First-principles data

Crystal & Space group & Theory & Bulk elastic modulus [GPa] \\
\hline
BaIn$_{4}$Se$_{7}$ & Pmn2$_{1}$ & r²SCAN & 17 \\
LiPa$_{2}$Os$_{4}$Sn & P4/mmm & r²SCAN & 184 \\